Simulation summary

clean Ge(100)-p(2×2) with buckled dimers, O atom (in MoO2; bonded to Mo) of the adsorbed product of the step MoO2Cl* → MoO2* + Cl* (earlier: MoO2Cl2 dissociates at its bond to Cl), at a coverage of 0.78/nm² / PBEsol ΔSCF on r2SCAN+rVV10 geometries (remark: its lab check passed, but had no case like this; the product may have lower forms; less sure, as electrons probably drifted into a level that the hole pulls down) / core-level O 1s binding energy (from the vacuum level of the adsorbate-free surface, calibrated to one measured line) 534.97 eV
amorphous In-Zn oxide (In:Zn = 2:1), O atom (of a hydroxyl; neighbours In at 2.13 Å (which has 5 O), Zn at 2.25 Å (4 O), In at 2.28 Å (6 O); H at 1.018 Å; 1.02 Å from the defect) at interstitial H (charge +1; as a hydroxyl; nearest metals In at 2.5 Å, In at 2.6 Å, Zn at 2.7 Å, In at 2.8 Å and Zn at 2.9 Å) / LAK ΔSCF on r2SCAN geometries (remark: a learned potential made the glass; without the cell's charged background, about 0.2 eV higher per unit of positive charge) / core-level O 1s binding-energy shift (relative to its element's mean in the defect-free film) 1.53 eV
the aqueous conversion of [Sb(H2PO4)2(OH)(H2O)] (seesaw, singlet, ligand bound by 2 phosphoryl O, protonated at phosphoryl O ×4) to [Sb(HPO4)(H2PO4)(H2O)2] (seesaw, singlet, ligand bound by 2 phosphoryl O, protonated at phosphoryl O ×3), balanced by liquid water; ligand, in any protonation state: phosphate / r2SCAN-D4/SMD//B3LYP-D4 with no outer waters (remark: not checked against measurements) / standard Gibbs energy change at 25 °C 4.2 kJ/mol
W(CH₃)Br₄* → WBr₄* + CH₃* on W(110) / r2SCAN+rVV10//rev-vdW-DF2 (remark: this method puts whole depositions too far uphill) / reaction energy (each species adsorbed separately) -1.10 eV
Ru(0001), with a full layer of H in fcc hollows, Si atom (in C8H23N2Si; bonded to 2 H and 2 N, and to 2 Ru of the surface) of reacted SiH2(NEt2)2 (turned into C8H23N2Si (with H from the slab, on Ru)), coverage 0.63 per nm² / r2SCAN+rVV10 (remark: other products may be lower) / height above the adsorbate-free surface's top heavy atom 2.2 Å
formation of OH* and H* from H2O* on the Ir(211) slab with EtCp preadsorbed at a surface density of 1.6 nm⁻², slab area 1.82 × 10⁻¹⁴ cm² per cell / optB88-vdW//rev-vdW-DF2 (remark: the same calculation in rev-vdW-DF2 missed its lab check on clean surfaces' barriers) / activation barrier from the adsorbed reactant 0.51 eV / reverse activation barrier from the separately adsorbed products 1.24 eV
ligand substitution [Ru(H2PO4)2(H2O)4]⁺ + H2PO4⁻ → [Ru(H2PO4)3(H2O)3] + H2O in aqueous solution, ligand, in any protonation state: phosphate / ωB97M-V/SMD//B3LYP-D4 with 12 explicit outer waters (remark: this method missed its lab check; the method's mean absolute error on like measurements is 2.5 log units) / log10 of the binding constant at 25 °C -1.8 / standard Gibbs energy of reaction at 25 °C 10.3 kJ/mol
gas-phase ligand exchange Ga(CH3)3 + Si(CH3)3(N(CH3)2) → Ga(N(CH3)2)(CH3)2 + Si(CH3)4 / ωB97X-D3(BJ) / reaction entropy at 298 K and 1 bar -28.6 J/(mol K) / zero-point contribution to the reaction enthalpy 3.2 kJ/mol